formula	space group	functional	result
intermetallic CoRu₃	P6₃/mmc	r2SCAN meta-GGA	mean Bader charge (Co) 0.15 e; mean Bader charge (Ru) -0.05 e
WCl6	R-3	r2SCAN+rVV10	mean Bader charge (W) 2.51 e; mean Bader charge (Cl) -0.42 e
Zr9In2Sn	P4/mmm	r2SCAN meta-GGA	mean Bader charge (Zr) 0.52 e; mean Bader charge (In) -1.49 e; mean Bader charge (Sn) -1.66 e
potassium sodium indium bromide K₂NaInBr₆	P2₁/c	r2SCAN+rVV10	mean Bader charge (K) 0.86 e; mean Bader charge (Na) 0.87 e; mean Bader charge (In) 1.55 e; mean Bader charge (Br) -0.69 e
intermetallic CaCu₁₂	I4/mmm	r2SCAN meta-GGA	mean Bader charge (Ca) 1.40 e; mean Bader charge (Cu) -0.12 e
intermetallic Ta₆Mo₂Rh	C2/m	r2SCAN meta-GGA	mean Bader charge (Ta) 0.43 e; mean Bader charge (Mo) -0.56 e; mean Bader charge (Rh) -1.46 e
hafnium titanium gallium nitride Hf₂Ti₄Ga₃N₃	C2/c	r2SCAN meta-GGA	mean Bader charge (Hf) 1.61 e; mean Bader charge (Ti) 1.44 e; mean Bader charge (Ga) -1.06 e; mean Bader charge (N) -1.94 e
intermetallic TiAu₃Al	Pm3̄m	r2SCAN meta-GGA	mean Bader charge (Ti) 1.55 e; mean Bader charge (Au) -1.14 e; mean Bader charge (Al) 1.86 e
lanthanum rhodium aluminum silicide La₃RhAl₃Si₂	P6̄2m	r2SCAN meta-GGA	mean Bader charge (La) 1.35 e; mean Bader charge (Rh) -2.54 e; mean Bader charge (Al) 0.70 e; mean Bader charge (Si) -1.80 e
intermetallic NiRhSn	P4/nmm	r2SCAN meta-GGA	mean Bader charge (Ni) -0.12 e; mean Bader charge (Rh) -0.49 e; mean Bader charge (Sn) 0.61 e
orthorhombic-I HfO₂	Pbca	r2SCAN meta-GGA	mean Bader charge (Hf) 2.74 e; mean Bader charge (O) -1.37 e
intermetallic La₃CoBi	Pnma	r2SCAN+rVV10	mean Bader charge (La) 1.10 e; mean Bader charge (Co) -1.66 e; mean Bader charge (Bi) -1.63 e
La2MgSn	Fm-3m	r2SCAN meta-GGA	mean Bader charge (La) 1.00 e; mean Bader charge (Mg) -0.12 e; mean Bader charge (Sn) -1.87 e
potassium barium cerium oxide K₃BaCe₂O₆	C2/m	r2SCAN+U	mean Bader charge (K) 0.81 e; mean Bader charge (Ba) 1.49 e; mean Bader charge (Ce) 2.19 e; mean Bader charge (O) -1.39 e
NH₄PO₂F₂	Pnma	r2SCAN+rVV10	mean Bader charge (N) -1.17 e; mean Bader charge (H) 0.51 e; mean Bader charge (P) 3.89 e; mean Bader charge (O) -1.54 e; mean Bader charge (F) -0.84 e
Tl2Pu2TeSe6	C2/m	r2SCAN+rVV10	mean Bader charge (Tl) 0.57 e; mean Bader charge (Pu) 1.72 e; mean Bader charge (Te) 0.94 e; mean Bader charge (Se) -0.92 e
hafnium silver arsenide Hf₆AgAs₂	P6̄2m	r2SCAN meta-GGA	mean Bader charge (Hf) 0.95 e; mean Bader charge (Ag) -1.97 e; mean Bader charge (As) -1.87 e
LaPdPtGa	P-6m2	r2SCAN meta-GGA	mean Bader charge (La) 1.60 e; mean Bader charge (Pd) -0.74 e; mean Bader charge (Pt) -1.23 e; mean Bader charge (Ga) 0.37 e
CaFe2(PO4)2	C2/c	r2SCAN+U	mean Bader charge (Ca) 1.67 e; mean Bader charge (Fe) 1.52 e; mean Bader charge (P) 3.87 e; mean Bader charge (O) -1.56 e
Y4Rh7Sb6	Im-3m	r2SCAN meta-GGA	mean Bader charge (Y) 1.74 e; mean Bader charge (Rh) -0.78 e; mean Bader charge (Sb) -0.25 e
C₁₀H₈N₂S₂	C222₁	r2SCAN+rVV10	mean Bader charge (C) 0.18 e; mean Bader charge (H) 0.08 e; mean Bader charge (N) -1.29 e; mean Bader charge (S) 0.07 e
Tl2PbRh2O6	C2/m	r2SCAN meta-GGA	mean Bader charge (Tl) 0.77 e; mean Bader charge (Pb) 1.87 e; mean Bader charge (Rh) 1.36 e; mean Bader charge (O) -1.02 e
intermetallic CoNi₇	Fm3̄m	r2SCAN meta-GGA	mean Bader charge (Co) 0.21 e; mean Bader charge (Ni) -0.03 e
intermetallic Sc₆Ir₇Ga₁₆	Fm3̄m	r2SCAN meta-GGA	mean Bader charge (Sc) 1.52 e; mean Bader charge (Ir) -1.66 e; mean Bader charge (Ga) 0.16 e
lanthanum platinum copper silicide La₂Pt₄CuSi₃	P4̄m2	r2SCAN meta-GGA	mean Bader charge (La) 1.67 e; mean Bader charge (Pt) -1.40 e; mean Bader charge (Cu) 0.12 e; mean Bader charge (Si) 0.71 e
intermetallic WMnRuGa	F4̄3m	r2SCAN meta-GGA	mean Bader charge (W) 0.57 e; mean Bader charge (Mn) 0.05 e; mean Bader charge (Ru) -0.90 e; mean Bader charge (Ga) 0.28 e
arsenopyrite-type RuSbTe	-	r2SCAN meta-GGA	mean Bader charge (Ru) -0.27 e; mean Bader charge (Sb) 0.31 e; mean Bader charge (Te) -0.04 e
rubidium silver nickel chloride Rb₃Ag₂NiCl₉	P3̄m1	r2SCAN+U+rVV10	mean Bader charge (Rb) 0.88 e; mean Bader charge (Ag) 0.83 e; mean Bader charge (Ni) 1.16 e; mean Bader charge (Cl) -0.61 e
C12H12AgK5N2O22S4	P-1	r2SCAN+rVV10	mean Bader charge (S) 3.39 e
calcium bismuth sulfide CaBi₂S₄	Pnma	r2SCAN+rVV10	mean Bader charge (Ca) 1.55 e; mean Bader charge (Bi) 1.38 e; mean Bader charge (S) -1.07 e
Ba₂GeO₄	P2₁/m	r2SCAN meta-GGA	mean Bader charge (Ba) 1.60 e; mean Bader charge (Ge) 2.32 e; mean Bader charge (O) -1.38 e
intermetallic ZrTa₄Nb	P3̄m1	r2SCAN meta-GGA	mean Bader charge (Zr) 0.89 e; mean Bader charge (Ta) -0.23 e; mean Bader charge (Nb) 0.04 e